Simulation summary

* Y4AsP2Se (No. 10): r²SCAN+SOC volume 23.6 Å³/atom
* Sc5SnTe4 (No. 87): WC (remark: doubtful: it includes the strain energy of another functional's geometry) formation energy -1.10 eV/atom
* Pd3Al (No. 225): r²SCAN volume 14.6 Å³/atom
* InGa3P4 (P3m1): GFN1-xTB (tight binding) volume 23.2 Å³/atom
* Ta5CoSi2 (P-4m2): HSE06 (remark: without LO-TO splitting) highest zone-center phonon 320 cm-1
* HgO (F-43m): LDA (remark: doubtful: it includes the strain energy of another functional's geometry) energy relative to the Pnma structure 154.2 meV/atom
* Hg3HfSe2Br6 (P21/c): GGA-PBEsol volume 29.7 Å³/atom
* C6HBr2N3O6 (No. 5), at 4.5 GPa: HSE06+D3(BJ) lowest optical phonon at the zone centre (negative if imaginary) 49.54 cm⁻¹
* B1 rubidium fluoride, +1% uniaxial strain along [001]: vdW-DF-C09 energy relative to the unstrained cell 0.417 meV/atom, uniaxial stress, positive in tension 0.618 GPa
* PtAuSe2 (No. 10): LDA volume 21.5 Å³/atom
* PbSrPBr (No. 160), +1% uniaxial strain along [1-100]: mBEEF hole mass (harmonic mean over directions) 0.963 m_e
* Hf5Ta (No. 189): GGA-PBEsol volume 20.9 Å³/atom
* Ba3La3YO9 (R3): GGA-PBEsol volume 18.7 Å³/atom
* Ag3VS3Te (No. 160): SevenNet-l3i5 (machine-learned potential) volume 28.6 Å³/atom
* Ag7Al (No. 225): r²SCAN density 9.561 g/cm³, mean distance to the nearest neighbour 2.885 Å, lattice constant a 8.160 Å, mean distance from the Ag site to its 12 nearest neighbours 2.885 Å
* carbon dioxide (No. 64): LDA bulk modulus 16 GPa [experiment: CO2 (I, Pa-3): bulk modulus = 6.1 GPa]
* TiMnPd6 (No. 123): GGA-PBEsol density of states within about 0.2 eV of the Fermi level 0.761 states/eV per atom, spin polarisation near the Fermi level 17.97 %, largest spin moment on one atom 3.837 μB
* Nb2TaVSi4Sb4 (No. 107): GGA-PBEsol density of states within about 0.4 eV of the Fermi level 0.256 states/eV per atom
* TaRh2 (No. 71): BEEF-vdW density of states within about 0.2 eV of the Fermi level 1.128 states/eV per atom, mean Fermi velocity 3.014 10⁵ m/s
* Sb2SeO6 (Ccce): GGA-PBEsol median energy of the optical transitions 5.497 eV
* RbAlBiH (No. 156): HSEsol computed band gap 1.30 eV
* vanadium monotelluride (No. 63), -2% biaxial strain in the (001) plane: PBEsol+SOC magnetic moment 0.00 μB/atom
* LaIrSbO6 (No. 162): MS1 (remark: doubtful: it includes the strain energy of another functional's geometry) energy relative to the P312 order 30.16 meV/atom
* CoHgF2 (No. 166), spins tetrahedral: LDA magnetic moment 0.00 μB/atom